DFT-LDA gives Al2Ga4As3I3 [Cm] (remark: doubtful: it includes the strain energy of another functional's geometry) an enthalpy of mixing ΔH_mix from the Cm end members Ga2AsI and Al2AsI of -9.949 meV/atom.
DFT (PBEsol) predicts that S-site As (As_S) (next to 2 Mo and 1 Re) in MoReS2Te2 [Imm2] (x_As = 12.5%) (remark: doubtful: the average over energy may be far from the value at the Fermi level itself, and can even change the other way) has a DOS near E_F (about ±0.4 eV) of 0.452 states/eV per atom.
revPBE+D3(BJ) gives a two-dimensional crystal of BiSbTeSe2 (remark: doubtful) an electron affinity (EA) of 4.97 eV.
DFT (PBEsol) predicts that a neutral O vacancy (V_O) (site 2 of 2) in Mg2GeSiO6 [R3] (40-atom supercell) has an average outward displacement of the defect's nearest neighbors of -0.016 Å and a largest atomic shift in the host crystal of 0.217 Å.
DFT (PBE) gives B2 YZn a DOS near E_F (about ±0.4 eV) of 0.916 states/eV per atom, an intraband plasma frequency ω_p (isotropic average) of 4.161 eV and a ⟨ρλ⟩ (orientational average) of 10.83 10⁻¹⁶ Ω m².
MACE-MPA-0 (machine-learned potential) gives VMnSi4 [C2/m] a lowest zone-centre optic mode frequency (negative when imaginary) of 210.0 1/cm.
vdW-DF-C09 gives a neutral Hf vacancy (V_Hf) (site 1 of 3) in Hf3ZrSe8 [P2/m] (24-atom cell, chemical potentials of the pure elements) (remark: doubtful: it includes the strain energy of another functional's geometry) an energy of formation of 6.94 eV.
PET-MAD-S 1.6 (machine-learned potential) predicts that Zr-site W (W_Zr) (next to 6 Ge and 4 Si) in ZrTiSi2Ge2 [P2] (site fraction 1/4) has a substitution energy E_sub of 1.14 eV.
DFT (PBE) predicts that YNi2Ge2 [I4/mmm] has a volume of 16.3 Å³ per atom.
HSE06@PBE predicts that a two-dimensional crystal of MgBrI [P3m1] (2 ML) (remark: doubtful) has an electron affinity (EA) of 2.44 eV.
DFT (PBE) gives In5P2As2Sb (1 0 0) [Imm2] (slab thickness = 8.7 Å) an electron affinity (EA) of 4.02 eV.
DFT (PBEsol) predicts that Cs2GeI6 [Fm-3m] has a ΔE_f of -1.03 eV per atom.